- 5-atom copper cluster adsorbed on the hydrogen-passivated Si0.5Ge0.5(100)-(2×1) surface (one H on every dimer atom), most favorable adsorption geometry found, cluster unreacted with the surface: r2SCAN+rVV10 (remark: this method missed its lab check; an atom lies within the surface; includes the cost of raising sunken adatoms to the surface; rests on an intact structure that is metastable against reacting with the surface) binding energy per atom relative to isolated adatoms (positive = bound) 0.68 eV, E_(N−1) + E1 − EN (adsorbed clusters and isolated adatom) 1.01 eV
- reaction Ir(acac)(CO)2(g) + 3 (CH3)2NNH2(g) → Ir(s) + 3 CH3NCH2(g) + 3 HCN(g) + 4 CO(g) + 13/2 H2(g), acac: acetylacetonate: optB88-vdW//rev-vdW-DF2 (remark: this method missed its lab check, putting depositions too far uphill) reaction energy from total electronic energies 9.52 eV, thermodynamic driving force as ΔG of reaction at 200 °C, each gas at 1 bar -1.11 eV, thermodynamic driving force as ΔG of reaction at 300 °C, each gas at 1 bar -2.90 eV, thermodynamic driving force as ΔG of reaction at 400 °C, each gas at 1 bar -4.70 eV
- surface step CH3NH2(ads) → CH3(ads) + NH2(ads) on CsCl-structured RuSi(110) with mixed Ru/Si termination: rev-vdW-DF2 (remark: not checked against measurements) ΔE_rxn (species adsorbed separately) 0.44 eV
- single gas-phase pair of neutral Ar and Ag atoms, lowest-energy electronic solution found, vs. two non-interacting atoms: scalar-relativistic r2SCAN (remark: not checked against measurements) interaction energy ΔE_int at 0.25 Å 8917.2 eV, interaction energy ΔE_int at 0.3 Å 5950.6 eV, interaction energy ΔE_int at 0.35 Å 4076.5 eV, interaction energy ΔE_int at 0.4 Å 2845.5 eV, interaction energy ΔE_int at 0.45 Å 2052.8 eV, interaction energy ΔE_int at 0.5 Å 1520.3 eV
- C2H6 adsorbed at the bare (-111) face of monoclinic HfO2, molecular adsorbate, areal density 0.76 nm⁻²: r2SCAN+rVV10 shortest bond from adsorbate H to surface Hf 2.58 Å, largest change in carbon-hydrogen bond length on adsorption 0.006 Å, largest-magnitude change in C-C bond length on adsorption (signed) -0.001 Å
- splitting of chemisorbed Al(CH3)ClF into adsorbed Al(CH3)F and a chlorine adatom on Al-terminated RuAl(100): harmonic transition-state theory on RPBE//rev-vdW-DF2 log10(kf/s⁻¹) at 200 °C 7.7, log10(kf/s⁻¹) at 300 °C 8.7, log10(kf/s⁻¹) at 400 °C 9.3, log10 of the reverse rate constant in s⁻¹ at 300 °C, per site at unit coverages 11.2, common logarithm of the reaction probability per molecule striking the surface from the gas at 300 °C 0.0
- gas-phase dissociative ionization e⁻ + SiMe2I → SiMe2 + I⁺ + 2 e⁻: ωB97M-V//ωB97X-D3(BJ) (remark: not checked against measurements) thermochemical reaction threshold ΔE(0 K) 12.48 eV
- gaseous IrF(CO)3, name: tricarbonylfluoroiridium: ωB97X-D3(BJ) net atomic charge of iridium in the Hirshfeld scheme 0.08 e, net atomic charge of fluorine in the Hirshfeld scheme -0.33 e, lowest Hirshfeld charge on any carbonyl ligand -0.02 e, most positive Hirshfeld charge on a single CO ligand 0.14 e
- amorphous In-Ga-Zn-O (In:Ga:Zn = 3:1:2), In atom (neighbours O at 2.11, 2.12, 2.13, 2.19, 2.24 and 2.31 Å; nearest metal Ga at 3.01 Å; 2.66 Å from the defect) at interstitial H (charge 0; as H on metal; nearest metals Zn at 1.7 Å, In at 2.6 Å, In at 2.7 Å, Zn at 3.0 Å and Ga at 3.0 Å): LAK on r2SCAN geometries (remark: a learned potential made the glass; the structure isn't a minimum in HSE06; this form is never the stable one in HSE06) atomic s spin population ρs in the PAW sphere -0.002 electrons, α minus β p-electron population in the atom's PAW sphere -0.003 electrons, d contribution to the atomic spin moment inside the PAW sphere -0.001 electrons
- SiO2-covered 4H-SiC(1-100), O atom (bonded to 1 C at 1.47 Å and 1 Si at 1.65 Å with an angle of 128°; 1.2 Å into the amorphous SiO2 from the interface) in a stack: r2SCAN ΔSCF on HSE06 geometries (remark: atoms' shifts narrowly missed their lab check; one small model of the interface) O 1s XPS peak shift towards higher binding energy from the average position inside the amorphous SiO2 -0.35 eV
- amorphous In-Ga-Zn oxide (In:Ga:Zn = 2:1:1), O atom (bonded to 2 In, 1 Ga and 1 Zn; 3.84 Å from the defect) at an O vacancy (charge +2; the missing O was bonded to 4 In; nearest metals In at 2.1 Å, In at 2.5 Å, In at 2.6 Å, In at 2.7 Å and Zn at 3.6 Å): DFT-r2SCAN (remark: such values missed their lab check; a learned potential made the glass) nuclear quadrupole coupling constant C_Q of ¹⁷O 2.48 MHz, quadrupole asymmetry parameter η 0.35
- cyclo-C(CH2CH3)CH2CH2CHCHCH adsorbed on Mo(321): optB88-vdW//rev-vdW-DF2 (remark: the same calculation in rev-vdW-DF2 missed its lab check on binding energies) harmonic-oscillator adsorption free energy at 10 Pa, 200 °C -1.47 eV, harmonic-oscillator adsorption free energy at 10 Pa, 300 °C -1.17 eV, harmonic-oscillator adsorption free energy at 10 Pa, 400 °C -0.87 eV
- gas-phase dissociation HfMeF → HfMe + F: ωB97M-V//ωB97X-D3(BJ) (remark: not checked against measurements; the spin-orbit correction may lower a closed shell slightly too much) bond cleavage energy at 0 K 6.81 eV
- Σ27 (552)[1-10] symmetric tilt grain boundary in bcc W: DFT-r2SCAN (remark: not checked against measurements) ideal fracture energy referenced to plain, relaxed crystal surfaces 4.82 J/m^2, work of separation of the perfect crystal along the grain boundary planes 7.70 J/m^2
- reactant complex (RC) of the protolysis NbF5(g) + CH3OH(g) → Nb(CH3O)F4(g) + HF(g), 2S+1 = 1: ωB97M-V//ωB97X-D3(BJ) (remark: not checked against measurements) 298 K enthalpy referenced to the isolated reactants -95.1 kJ/mol
- single gas-phase pair of neutral Ca and Sn atoms, lowest-energy spin-unrestricted solution found: scalar-relativistic MP2 (remark: unlike r2SCAN's) net number of unpaired spins at a separation of 1.1 Å 0.00
- amorphous Al2O3 with 7.2 OH per nm², reaction [CH3S]* + MoO2Cl2 → Cl* + [CH3S]MoO2Cl at a full inhibitor layer of methanethiol (bound by MeSH + OH* → CH3S* + H2O; 4.5 per nm²), 1.11 nm² cell: rev-vdW-DF2//r2SCAN+rVV10 (remark: not checked against measurements; one patch of a glass that a learned potential made; the slab has a lower form) reaction energy from the separated reactants to the adsorbed products -0.92 eV, reaction energy from the separated reactants to the separated products -0.31 eV
- gaseous Ir(hfac)(cod)⁺, doublet, cation of: (1,5-cyclooctadiene)(hexafluoroacetylacetonato)iridium: ωB97X-D3(BJ) vibrational zero-point energy 6.934 eV
- wurtzite GaN [P63mc], W on Ga's site, charge +3, no free-carrier scattering, 1e20 defects/cm³, averaged over directions: HSE06 (partly with r2SCAN force constants) + T-matrix and Boltzmann transport (remark: the same calculation in r2SCAN missed its lab check on dopants that give free carriers; the defect's scattering is probably a little low; from a small supercell, whose images affect the defect strongly) lattice thermal conductivity at room temperature with defect scattering from force-constant changes only 130 W/(m K)
- the gas-phase reaction HCl + SiH(NH2)3 → H2 + SiCl(NH2)3, second reactant: a molecular model of a hydride on nitride; surface modeled: silicon nitride: ωB97M-V//ωB97X-D3(BJ) (remark: not checked against measurements) ΔHr(T = 298 K) -105.3 kJ/mol, ΔG of reaction at 100 °C and 1 bar -96.0 kJ/mol, ΔG of reaction at 200 °C and 1 bar -93.9 kJ/mol, ΔG of reaction at 300 °C and 1 bar -92.0 kJ/mol, ΔG of reaction at 400 °C and 1 bar -90.3 kJ/mol
- the gas-phase dissociative electron attachment e⁻ + BH2(SMe) → BH2 + SMe⁻: PBE0-D3(BJ)//ωB97X-D3(BJ) (remark: not checked against measurements) thermochemical reaction threshold ΔE(0 K) 3.03 eV
- amorphous In-Ga-Zn-O (In:Ga:Zn = 1:1:2), O atom (bonded to 1 In, 1 Ga and 1 Zn; to 1 In, 1 Ga and 2 Zn without the defect; 2.39 Å from the defect) at an O vacancy (charge 0; the missing O was bonded to 1 In, 1 Ga and 2 Zn; nearest metals Zn at 1.6 Å, In at 1.9 Å, Zn at 2.3 Å, Ga at 2.5 Å and Zn at 3.2 Å): LAK on r2SCAN geometries (remark: such values missed their lab check; a learned potential made the glass; it may ionize in a larger cell; includes a lasting rearrangement of the glass) nuclear quadrupole coupling constant C_Q of ¹⁷O 3.24 MHz
- a-InGaZnO4 (low density, 4.75 g/cc), O atom (bonded to 1 In, 1 Ga and 1 Zn; to 2 In, 1 Ga and 1 Zn without the defect; 2.85 Å from the defect) at an O vacancy (charge +2; the missing O was bonded to 1 In, 1 Ga and 2 Zn; nearest metals Zn at 2.0 Å, Ga at 2.1 Å, Zn at 2.1 Å, In at 2.9 Å and Zn at 3.1 Å): HSE06 on r2SCAN geometries (remark: such values missed their lab check; a learned potential made the glass) nuclear quadrupole coupling constant C_Q of ¹⁷O 5.01 MHz
- 4H-silicon carbide, Vac_C-Vac_Si complex, 4H polytype, charge +1, spin 3/2, on the hexagonal site of C and the hexagonal site of Si, about C3v symmetry, nucleus: C with 3 Si at 1.84 to 1.85 Å, with the most spin, mean of 3 alike: DFT-HSE06 (remark: a state with opposed spins is lower; not HSE06's ground state) A_iso(¹³C) 34.9 MHz, dipolar part of the ¹³C hyperfine interaction, (A∥ − A_iso)/2 21.3 MHz, ∫(ρ↑ − ρ↓) dV over the atom's Voronoi cell 0.766 electrons, s contribution to the site's PAW-sphere spin magnetisation 0.027 electrons, net p-electron spin within the atom's projector augmented-wave sphere 0.362 electrons
- amorphous In-Zn mixed oxide with a molar In-to-Zn ratio of 1:3, Zn atom (bonded to 4 O; 2.43 Å from the defect) at an O vacancy holding two H (charge +2; as one H on metal and a hydroxyl; the missing O was bonded to 1 In and 3 Zn; nearest metals Zn at 2.0 Å, Zn at 2.3 Å, Zn at 2.4 Å, In at 2.4 Å and Zn at 3.2 Å): LAK on r2SCAN geometries (remark: such values missed their lab check; a learned potential made the glass; the sign means little, as η is near 1) ⁶⁷Zn NMR quadrupolar coupling parameter C_Q -24.2 MHz
- tantalum [Im-3m, no. 229], isolated [111] nanowire with a diameter of 1.24 nm, made, resolved by projection on spheres around the atoms, axial current, 300 K, 19 atoms in the 1D unit cell: DFT-r2SCAN (remark: magnetic here, unlike the bulk, perhaps spuriously; functionals differ widely on its moments) relative contribution of under-coordinated atoms to the ballistic conductance 74.0 %
- CH3C(CH)O(ads) on Ni(111): rev-vdW-DF2 net Bader charge of the adsorbate -0.61 e, adsorption-induced work function change at a coverage of one adsorbate per 0.85 nm² -0.76 eV, highest harmonic vibrational frequency of the adsorbate 3056 cm^-1
- H_i defect in amorphous In-Zn oxide, cation ratio In:Zn = 5:1, H bound to Zn/In at 1.75/2.10 Å, q = 0, no O closer to H than the one at 2.29 Å: DFT-r2SCAN (remark: a learned potential made the glass) Bader charge of the hydrogen atom -0.28 e
- CoCp(CO)2 adsorbed on dried amorphous SiO2, with strained, exposed Si and 1.4 free OH per nm², molecular adsorbate, areal density 0.69 nm⁻²: r2SCAN+rVV10 (remark: one small patch, and a learned potential made the glass; the surface is metastable, as it has a lower form; at best metastable, as a reacted form is lower in r2SCAN+rVV10) shortest bond from adsorbate Co to surface Si 2.62 Å, largest change in cobalt-carbon bond length on adsorption 0.022 Å
- reaction SiFClBrI(g) → SiFBrI(g) + Cl(g): r2SCAN-D4//ωB97X-D3(BJ) (remark: not checked against measurements) bond cleavage energy at 0 K 4.48 eV
- amorphous In-Ga-Zn-O (In:Ga:Zn = 5:1:3), In atom (bonded to 6 O and 1 H; to 5 O without the defect; 2.06 Å from the defect) at interstitial H (charge -1; as H on metal; nearest metals In at 1.9 Å, In at 2.1 Å, Ga at 2.2 Å, Zn at 3.0 Å and Zn at 3.1 Å): HSE06 on r2SCAN geometries (remark: such values missed their lab check, which had only other elements; a learned potential made the glass; usually not the lowest form at this charge) ¹¹⁵In quadrupole coupling C_Q (eQV_zz/h) -171 MHz
- C6H18N4 molecule in water, singlet; ligand, in any protonation state: triethylenetetramine: ωB97M-V/SMD//B3LYP-D4 with no outer waters HOMO energy -8.602 eV, energy of the lowest unoccupied molecular orbital (which may be diffuse) 1.376 eV, continuum solvation free energy ΔG_solv -67.5 kJ/mol, electric dipole moment 4.63 D